{"compound": "isolated Cu adatom at an Ta-alloyed B-type step edge on Cu(111) (Ta in alternate edge sites)", "method": "transition-state theory on PBEsol with r²SCAN+rVV10's prefactor", "remark": "the same calculation in r2SCAN+rVV10 missed its lab check on barriers; the adatom is metastable, as it's lower once it enters or rearranges the surface; the added element's arrangement is assumed", "hopping rate per path for step descent at 25 °C [s⁻¹]": 6.2e+07, "hopping rate per path for step descent at 100 °C [s⁻¹]": 5.2e+08, "hopping rate per path for step descent at 250 °C [s⁻¹]": 5.9e+09, "hopping rate per path for step descent at 400 °C [s⁻¹]": 2.3e+10}
{"compound": "OH-terminated amorphous HfO2 (6.7 nm⁻² initially) after OH-to-Cl exchange of 3.3 nm⁻²", "system": "reaction OH(surface) + HCl(g) → Cl(surface) + H2O(g), 1.20 nm^2 surface supercell", "method": "HSE06//r²SCAN+rVV10", "remark": "not checked against measurements; a rebuilt layer, which a real surface needn't reach; one patch of a glass that a learned potential made", "mean ΔE_rxn from zero up to this coverage [eV]": -0.39, "mean differential reaction energy over the coverage step from 1.7 per nm² to this coverage [eV]": -0.26}
{"compound": "amorphous Al2O3 with 7.2 OH per nm²", "system": "reaction Mo(C6H6)2 → Mo(C6H6)* + C6H6 at a full inhibitor layer of (dimethylamino)trimethylsilane (bound by SiMe3(NMe2) + H* → SiC3H9* + C2H7N; 2.7 per nm²), less one molecule per cell,, 1.11 nm² cell", "method": "rev-vdW-DF2//r²SCAN+rVV10", "remark": "not checked against measurements; from a constrained structure, not a true saddle; one patch of a glass that a learned potential made; the slab has a lower form; the true top may be higher", "activation barrier from the adsorbed state [eV]": 1.49}
{"compound": "alpha-quartz silicon(IV) oxide", "system": "O self-interstitial, charge state 0", "method": "DFT (r2SCAN)", "remark": "such values missed their lab check", "initial-state ΔEB(O 1s) w.r.t. perfect crystal (one atom at r = 3.8 Å from defect center, higher-valued of 2 site types at this r) [eV]": 0.12}
{"compound": "isolated slab with 8 metal-atom layers built from bulk ferroelectric Pca21 Hf0.5Zr0.5O2 in the (111) orientation", "system": "polar axis c, Hf and Zr in alternate planes, in-plane lattice relaxed, with areas as cut, bare", "method": "r²SCAN+rVV10", "remark": "this method missed its lab check", "interlayer relaxation between cation layers 7 and 8 relative to the bulk (numbered from the positive polar surface) [%]": 0.7}
{"compound": "Rh (elemental rhodium)", "space_group": "Fm-3m, no. 225", "system": "type A step (close-packed edge, {100}-type riser) between (111) terraces, unreconstructed monolayer-high step modeled by a (557) vicinal slab with 13.1 Å terraces, site-averaged over Rh having 9 neighbors within a radius of 3.20 Å", "method": "DFT (PBEsol)", "displacement u⊥ from the bulk lattice site (normal to the vicinal plane, positive outwards) [Å]": -0.06, "average bond length change relative to bulk [%]": -0.7, "centroid of the occupied d-projected DOS with respect to EF [eV]": -2.58}
{"compound": "low-density a-InGaZnO4 model with ρ = 5.24 g·cm⁻³", "system": "Zn atom (bonded to 4 O at 1.89 to 2.01 Å), pristine, quenched model 8", "method": "HSE06 on r²SCAN geometries", "remark": "such values missed their lab check; a learned potential made the glass", "C_Q (e²qQ/h) of ⁶⁷Zn [MHz]": 22.6}
{"compound": "step in which adsorbed CH3N(CH2)NH2 and adsorbed O react to give adsorbed CH3N(CH)NH2 and adsorbed OH on Ru(0001)", "method": "r²SCAN+rVV10//rev-vdW-DF2", "remark": "the same calculation in rev-vdW-DF2 missed its lab check", "reaction barrier referenced to the separately adsorbed reactants [eV]": 1.65}
{"compound": "Ir (iridium)", "space_group": "Fm-3m, no. 225", "system": "Ag at a substitutional site", "method": "LAK + defect scattering theory", "dilute-limit defect resistivity per at.% [μΩ cm per at.%]": 3.57}
{"compound": "loss of one H atom from adsorbed AlH2Br to the Mo(110) surface, leaving AlHBr* and H*", "method": "harmonic transition-state theory on rev-vdW-DF2", "remark": "this method missed its lab check on barriers; a bond is so stretched that an adsorbate may be little more than its pieces", "common logarithm of the rate constant of the back reaction in s⁻¹ per site, at 300 °C and unit coverages": 10.3}
{"compound": "stack of La-doped HfO2/SiO2 on Si(001)", "system": "interface 4, the lower (001) face of Si against SiO2", "method": "HISS", "remark": "one small model of the interface; the same calculation in HSE06 missed its lab check", "height of the Si valence band maximum above that of amorphous SiO2 [eV]": 4.20, "electron barrier height from the Si CBM to the amorphous SiO2 CBM [eV]": 2.94}
{"compound": "reaction SiHBr(g) → SiBr(g) + H(g)", "method": "B2GP-PLYP-D3(BJ)//ωB97X-D3(BJ)", "remark": "not checked against measurements", "bond dissociation energy D_0 [eV]": 2.98}
{"compound": "reaction MoO2Br2(g) + SiH4(g) → MoO2(SiH3)Br(g) + HBr(g)", "method": "PW6B95-D3(BJ)//ωB97X-D3(BJ)", "remark": "not checked against measurements; a species has a lower, rearranged form", "reaction enthalpy ΔHr (298 K) [kJ mol⁻¹]": 116.3}
{"compound": "interstitial H in amorphous In-Zn oxide (In:Zn = 1:5)", "system": "150-atom sample no. 6", "method": "DFT (r2SCAN)", "remark": "a learned potential made the glass; not checked against measurements; the RPA puts such levels lower in energy", "charge transition level ε(+1/-1) below the CBM using the lowest-energy site of each charge state (-1 state restricted to the hydride) [eV]": -0.96, "trap depth below EC of the (+1/-1) level, with the energetically preferred site taken for each charge [eV]": -0.96}
{"compound": "m-zirconium(IV) oxide", "system": "As incorporated on the Zr sublattice, charge state +1", "method": "DFT (r2SCAN)", "remark": "such values missed their lab check", "initial-state O 1s BE shift vs. pristine bulk (one atom, 3.0 Å from defect center) [eV]": -0.54, "initial-state O 1s BE shift vs. pristine bulk (one atom, 3.5 Å from defect center) [eV]": 0.12, "initial-state O 1s BE shift vs. pristine bulk (one atom, 3.7 Å from defect center) [eV]": 0.21}
{"compound": "free-standing slab model of the anatase (I41/amd) TiO2 (110) surface containing 10 cation layers", "system": "adsorbate-free", "method": "r²SCAN+rVV10", "remark": "the same calculation in HSE06 missed its lab check; the k-mesh can miss a band edge", "bulk-referenced ionization potential (average of the two surfaces) [eV]": 7.27}
{"compound": "bismuth adatom on free-standing single-layer 1T-ZrS2", "method": "hybrid DFT (HSE06)", "remark": "a charge is only barely stable; such values missed their lab check", "acceptor ionization energy (1-/0) [eV]": 2.03, "(1-/0) acceptor level below the conduction band [eV]": 0.03, "(0/-1) transition level referenced to vacuum [eV]": -5.08}
{"compound": "Si (elemental silicon)", "system": "interstitial F, charge state +1, C2 symmetry", "method": "DFT (r2SCAN)", "mean bond length d_F–Si from the defect F to its 2 nearest Si atoms (64-atom host supercell, 1×1×1 k-mesh) [Å]": 1.742, "total spin moment m_spin [μB]": 0}
{"compound": "gaseous CoCp(C2H4)2", "system": "name: (cyclopentadienyl)bis(ethylene)cobalt", "method": "ωB97M-V without VV10//ωB97X-D3(BJ)", "remark": "not checked against measurements", "α_iso (static, electronic) [Å3]": 19.0}
{"compound": "Mo3Si", "space_group": "Pm-3n", "system": "Mo on Si's site", "method": "RPBE + dilute-defect thermodynamics", "remark": "not checked against measurements", "effective formation energy at 300 °C in the stoichiometric crystal [eV]": 1.71, "effective formation energy at 300 °C with 0.2 at.% excess Mo [eV]": 0.00, "effective formation energy at 300 °C with 0.2 at.% excess Si [eV]": 3.42}
{"compound": "aqueous conversion of [Y(HO2)(H2O)6]²⁺ (dodecahedral, singlet, ligand bound by 1 O and 1 OH, protonated at coordinated O) to [Y(HO2)(H2O)8]²⁺ (capped square antiprismatic, singlet, ligand bound by 1 O, protonated at O)", "system": "balanced by liquid water; ligand, in any protonation state: peroxide", "method": "ωB97M-V/SMD//B3LYP-D4 with 12 explicit outer waters and a learned potential's vibrations", "remark": "not checked against measurements; unsure by about 10 kJ/mol", "standard free energy change ΔG° at 25 °C [kJ mol⁻¹]": 24.0}
{"compound": "bare W(110) surface", "system": "reaction MoCp2H2 → MoH(C5H5)2* + H* (MoCp2H2 = bis(cyclopentadienyl)dihydridomolybdenum) at a full inhibitor layer of bis(dimethylamino)dimethylsilane (bound by SiMe2(NMe2)2 → SiC4H12N* + C2H6N*; 1.3 per nm²), lateral cell area 1.48 nm², under 10 Pa of gas", "method": "transition-state theory on optB88-vdW//r²SCAN+rVV10", "remark": "not checked against measurements; from a constrained structure, not a true saddle; the inhibitors move aside, over an unknown barrier; the top may be a constrained point on the way into the layer; with estimated vibrations", "log10 of the rate constant from the adsorbed state in s⁻¹ at 250 °C": -9.8}
{"compound": "amorphous In-Ga-Zn oxide (In:Ga:Zn = 1:1:4)", "system": "Ga atom (bonded to 4 O; 3.95 Å from the defect) at interstitial H (charge -1; as a hydroxyl; nearest metals Ga at 2.5 Å, Zn at 2.6 Å, Zn at 2.6 Å, In at 2.6 Å and Zn at 2.7 Å)", "method": "HSE06 on r²SCAN geometries", "remark": "such values missed their lab check; a learned potential made the glass; it may ionize in a larger cell; metals trap two of the electrons, and in HSE06 such forms are almost never as stable as charge +1", "C_Q(⁷¹Ga) [MHz]": -10.3}
{"compound": "the gas-phase dissociative electron attachment e⁻ + CFCl3 → CFCl2 + Cl⁻", "method": "B2GP-PLYP-D3(BJ)//ωB97X-D3(BJ)", "remark": "not checked against measurements", "thermodynamic energy threshold E_thr at 0 K [eV]": -0.43}
{"compound": "dipolar dissociation (DD) channel e⁻ + WHCl4 → H⁻ + [WCl4]⁺ + e⁻ (gas phase)", "method": "r²SCAN-D4//ωB97X-D3(BJ)", "remark": "not checked against measurements", "thermodynamic energy threshold E_thr at 0 K [eV]": 9.21}
{"compound": "the gas-phase ion-pair formation e⁻ + GeH2Et2 → GeH2Et⁻ + C2H5⁺ + e⁻", "method": "CCSD(T)//ωB97X-D3(BJ)", "remark": "not checked against measurements", "thermodynamic energy threshold E_thr at 0 K [eV]": 9.86}
{"compound": "cyclo[CH(SiH2)CHCHCHCH]* + * → cyclo[CH(SiH)CHCHCHCH]* + H* on CoSi2(110) (Co/Si-terminated)", "method": "r²SCAN+rVV10//rev-vdW-DF2", "remark": "the same calculation in rev-vdW-DF2 missed its lab check; the saddle has no imaginary mode on a rigid slab", "forward barrier Ea,fwd, referenced to the adsorbed reactant [eV]": 0.22}
{"compound": "Ru substituting for Al at the Σ3 (112)[1-10] symmetric tilt grain boundary in CsCl-type RhAl", "system": "substituting for Al 1.3 Å from the boundary plane, one solute atom per 0.87 nm²", "method": "DFT (r2SCAN)", "remark": "not checked against measurements; a lower, rearranged form isn't counted", "segregation energy from substitutional solution in the RhAl bulk (negative when the solute is bound) [eV]": -0.92}
{"compound": "substitutional S at the Al site 4.4 Å below the Al/Ir-terminated IrAl(110) surface", "method": "rev-vdW-DF2", "remark": "this method missed its lab check on pure metals", "incorporation energy of S in place of Al (vs. gaseous H2S less H2 for S, crystalline Al for the removed atom) [eV]": 4.07}
{"compound": "elementary step SiF2CH3* → SiFCH3* + F* on the Ru/Si-terminated (110) surface of RuSi in the CsCl structure type", "method": "r²SCAN+rVV10//rev-vdW-DF2", "remark": "the same calculation in rev-vdW-DF2 missed its lab check", "forward barrier Ea,fwd, referenced to the adsorbed reactant [eV]": 0.92}
{"compound": "amorphous Ta2O5 substrate (OH coverage 4.7 nm⁻²) on which Mo(CO)6 has reacted to give surface-bound Mo(CO)5 and free CO", "system": "reaction Mo(CO)5* + H2 → Mo(CO)4(H2)* + CO, lateral cell area 1.27 nm², under 10 Pa of gas", "method": "transition-state theory on HSE06-D3(BJ)//r²SCAN+rVV10", "remark": "not checked against measurements; one patch of a glass that a learned potential made; the adsorbed and transition states count from slightly different forms of the surface; the ligand could probably leave far faster unaided; the reference surface relaxed to a lower form; the saddle may be that of another motion; the slab has a lower form", "log10 of net reaction events per site per second at 150 °C, disregarding competing reactions": -5.2, "log10 of net reaction events per site per second at 250 °C, disregarding competing reactions": -3.1, "log10 of net reaction events per site per second at 350 °C, disregarding competing reactions": -1.6, "log10 of net reaction events per site per second at 450 °C, disregarding competing reactions": -0.6}
{"compound": "gaseous HfOF2⁻", "system": "doublet, anion of: difluorooxohafnium", "method": "ωB97X-D3(BJ)", "Hf–O interatomic distance [Å]": 1.794, "Hf(center)–F(ligand) distance [Å]": 1.983, "θ(F–Hf–F) [deg]": 112, "F–Hf–O angle [deg]": 112}